Simulation summary

a single Mo adatom on monolayer 1T-SnS2; transition-state theory on rev-vdW-DF2 with r2SCAN+rVV10's prefactor (remark: the same calculation in r2SCAN+rVV10 missed its lab check on barriers); site-to-site jump frequency per path along the easiest direction at 25 °C: 1.2e-10 s⁻¹; site-to-site jump frequency per path along the easiest direction at 100 °C: 5e-06 s⁻¹; site-to-site jump frequency per path along the easiest direction at 250 °C: 0.91 s⁻¹; site-to-site jump frequency per path along the easiest direction at 400 °C: 760 s⁻¹
isolated Co_ad on Cu(111) with a 1/4 ML C adlayer; transition-state theory on r2SCAN+rVV10 (remark: not checked against measurements; the adatom is metastable, as it's lower once it enters or rearranges the surface; functionals disagree on its spin; the added element's arrangement is assumed); site-to-site jump frequency per path along the easiest direction at 25 °C: 9.3e-18 s⁻¹; site-to-site jump frequency per path along the easiest direction at 100 °C: 9.5e-12 s⁻¹; site-to-site jump frequency per path along the easiest direction at 250 °C: 6.8e-05 s⁻¹; site-to-site jump frequency per path along the easiest direction at 400 °C: 0.43 s⁻¹
single Mo atom adsorbed on a two-monolayer pseudomorphic Mo film on Ru(0001); transition-state theory on RPBE (remark: not checked against measurements; the adatom is partly embedded, or the surface buckles under it; probably depends on the cell's size; the added element's arrangement is assumed; the prefactor is assumed, and may be tenfold off); site-to-site jump frequency per path along the easiest direction at 25 °C: 8.1e+06 s⁻¹; site-to-site jump frequency per path along the easiest direction at 100 °C: 1.6e+08 s⁻¹; site-to-site jump frequency per path along the easiest direction at 250 °C: 4.8e+09 s⁻¹; site-to-site jump frequency per path along the easiest direction at 400 °C: 3.5e+10 s⁻¹
V/Pd(100) (single adatom); transition-state theory on PBEsol (remark: the same calculation in r2SCAN+rVV10 missed its lab check on barriers; the adatom is metastable, as it's lower once it enters or rearranges the surface); site-to-site jump frequency per path along the easiest direction at 25 °C: 5.5e-15 s⁻¹; site-to-site jump frequency per path along the easiest direction at 100 °C: 1.5e-09 s⁻¹; site-to-site jump frequency per path along the easiest direction at 250 °C: 0.0024 s⁻¹; site-to-site jump frequency per path along the easiest direction at 400 °C: 6.6 s⁻¹
single Mo adatom on monolayer h-BN under 3% of biaxial tension; transition-state theory on PBEsol (remark: the same calculation in r2SCAN+rVV10 missed its lab check on barriers; a barrier under about 0.01 eV isn't resolved; a closer site of lower spin may have been missed; the prefactor is assumed, and may be tenfold off; only a scale, as the barrier is under 3 kT); site-to-site jump frequency per path along the easiest direction at 25 °C: 6.2e+12 s⁻¹; site-to-site jump frequency per path along the easiest direction at 100 °C: 7.8e+12 s⁻¹; site-to-site jump frequency per path along the easiest direction at 250 °C: 1.1e+13 s⁻¹; site-to-site jump frequency per path along the easiest direction at 400 °C: 1.4e+13 s⁻¹
Ni₁ on bare wurtzite ZnO(10-10); transition-state theory on HSE06//r2SCAN+rVV10 with r2SCAN+rVV10's prefactor (remark: the same calculation in r2SCAN+rVV10 missed its lab check on barriers; the adatom is metastable, as it's lower once it enters or rearranges the surface); site-to-site jump frequency per path along the easiest direction at 25 °C: 7.8e+08 s⁻¹; site-to-site jump frequency per path along the easiest direction at 100 °C: 4.4e+09 s⁻¹; site-to-site jump frequency per path along the easiest direction at 250 °C: 3.1e+10 s⁻¹; site-to-site jump frequency per path along the easiest direction at 400 °C: 9.3e+10 s⁻¹
one adsorbed In atom on the bare (100) surface of ZrN; transition-state theory on RPBE with r2SCAN+rVV10's prefactor (remark: the same calculation in r2SCAN+rVV10 missed its lab check on barriers; the program warned about an electronic state); site-to-site jump frequency per path along the easiest direction at 25 °C: 27000 s⁻¹; site-to-site jump frequency per path along the easiest direction at 100 °C: 1.1e+06 s⁻¹; site-to-site jump frequency per path along the easiest direction at 250 °C: 6.8e+07 s⁻¹; site-to-site jump frequency per path along the easiest direction at 400 °C: 6.9e+08 s⁻¹
lone Y adatom on TiN(111) with O filling all the sites that the next N layer would occupy; transition-state theory on r2SCAN+rVV10 (remark: this method missed its lab check on barriers; an idealized termination); site-to-site jump frequency per path along the easiest direction at 25 °C: 0.0078 s⁻¹; site-to-site jump frequency per path along the easiest direction at 100 °C: 7.7 s⁻¹; site-to-site jump frequency per path along the easiest direction at 250 °C: 20000 s⁻¹; site-to-site jump frequency per path along the easiest direction at 400 °C: 1.5e+06 s⁻¹
isolated Al_ad on Ta(110) (biaxial tension, ε = 3%); transition-state theory on PBEsol with r2SCAN+rVV10's prefactor (remark: not checked against measurements); site-to-site jump frequency per path along the easiest direction at 25 °C: 22000 s⁻¹; site-to-site jump frequency per path along the easiest direction at 100 °C: 1.1e+06 s⁻¹; site-to-site jump frequency per path along the easiest direction at 250 °C: 8.8e+07 s⁻¹; site-to-site jump frequency per path along the easiest direction at 400 °C: 1e+09 s⁻¹
single platinum adatom on gold (111) subjected to 3% in-plane biaxial compression; transition-state theory on PBEsol with r2SCAN+rVV10's prefactor (remark: not checked against measurements); site-to-site jump frequency per path along the easiest direction at 25 °C: 7.1e+10 s⁻¹
a single Bi adatom on Rh(100); transition-state theory on RPBE with r2SCAN+rVV10's prefactor (remark: the same calculation in r2SCAN+rVV10 missed its lab check on barriers); site-to-site jump frequency per path along the easiest direction at 25 °C: 0.084 s⁻¹; site-to-site jump frequency per path along the easiest direction at 100 °C: 40 s⁻¹; site-to-site jump frequency per path along the easiest direction at 250 °C: 46000 s⁻¹; site-to-site jump frequency per path along the easiest direction at 400 °C: 2.3e+06 s⁻¹
individual indium adatom on the surface of monolayer 1T-HfS2; transition-state theory on HSE06//r2SCAN+rVV10 with r2SCAN+rVV10's prefactor (remark: the same calculation in r2SCAN+rVV10 missed its lab check on barriers; the program warned about an electronic state; may depend on the cell and k-mesh; only a scale, as the barrier is under 3 kT); site-to-site jump frequency per path along the easiest direction at 100 °C: 6.7e+10 s⁻¹; site-to-site jump frequency per path along the easiest direction at 250 °C: 1.5e+11 s⁻¹; site-to-site jump frequency per path along the easiest direction at 400 °C: 2.4e+11 s⁻¹
B/Ag(100) (single adatom); transition-state theory on PBEsol (remark: the same calculation in r2SCAN+rVV10 missed its lab check on barriers; the saddle lies beneath the surface; the prefactor is assumed, and may be tenfold off); site-to-site jump frequency per path along the easiest direction at 25 °C: 5.1e-07 s⁻¹; site-to-site jump frequency per path along the easiest direction at 100 °C: 0.0044 s⁻¹; site-to-site jump frequency per path along the easiest direction at 250 °C: 140 s⁻¹; site-to-site jump frequency per path along the easiest direction at 400 °C: 49000 s⁻¹
B/Pt(111) (single adatom); transition-state theory on r2SCAN+rVV10 (remark: this method missed its lab check on barriers; the program warned about an electronic state); site-to-site jump frequency per path along the easiest direction at 25 °C: 11000 s⁻¹; site-to-site jump frequency per path along the easiest direction at 100 °C: 730000 s⁻¹; site-to-site jump frequency per path along the easiest direction at 250 °C: 8.4e+07 s⁻¹; site-to-site jump frequency per path along the easiest direction at 400 °C: 1.2e+09 s⁻¹
one Al adatom on monolayer WS2 stretched biaxially by 3%; transition-state theory on r2SCAN+rVV10 (remark: this method missed its lab check on barriers; the program warned about an electronic state; may depend on the cell and k-mesh); site-to-site jump frequency per path along the easiest direction at 25 °C: 8.3e+07 s⁻¹; site-to-site jump frequency per path along the easiest direction at 100 °C: 7.3e+08 s⁻¹; site-to-site jump frequency per path along the easiest direction at 250 °C: 8.9e+09 s⁻¹; site-to-site jump frequency per path along the easiest direction at 400 °C: 3.5e+10 s⁻¹
individual iridium adatom on the surface of monolayer 1T-ZrS2; transition-state theory on PBEsol (remark: the same calculation in r2SCAN+rVV10 missed its lab check on barriers; the prefactor is assumed, and may be tenfold off); site-to-site jump frequency per path along the easiest direction at 25 °C: 5.3 s⁻¹; site-to-site jump frequency per path along the easiest direction at 100 °C: 1800 s⁻¹; site-to-site jump frequency per path along the easiest direction at 250 °C: 1.4e+06 s⁻¹; site-to-site jump frequency per path along the easiest direction at 400 °C: 6.3e+07 s⁻¹
single tantalum adatom on nickel (111) subjected to 1.5% in-plane biaxial compression; transition-state theory on RPBE (remark: not checked against measurements); site-to-site jump frequency per path along the easiest direction at 25 °C: 7.4e+10 s⁻¹
Pd/Al(111) (single adatom); transition-state theory on r2SCAN+rVV10 (remark: this method missed its lab check on barriers; only a scale, as the barrier is under 3 kT); site-to-site jump frequency per path along the easiest direction at 25 °C: 2.6e+11 s⁻¹; site-to-site jump frequency per path along the easiest direction at 100 °C: 4.1e+11 s⁻¹; site-to-site jump frequency per path along the easiest direction at 250 °C: 6.8e+11 s⁻¹; site-to-site jump frequency per path along the easiest direction at 400 °C: 9.1e+11 s⁻¹
Al/Zn(0001) (single adatom); transition-state theory on PBEsol with r2SCAN+rVV10's prefactor (remark: the same calculation in r2SCAN+rVV10 missed its lab check on barriers; only a scale, as the barrier is under 3 kT); site-to-site jump frequency per path along the easiest direction at 25 °C: 7.3e+11 s⁻¹; site-to-site jump frequency per path along the easiest direction at 100 °C: 9.5e+11 s⁻¹; site-to-site jump frequency per path along the easiest direction at 250 °C: 1.3e+12 s⁻¹; site-to-site jump frequency per path along the easiest direction at 400 °C: 1.5e+12 s⁻¹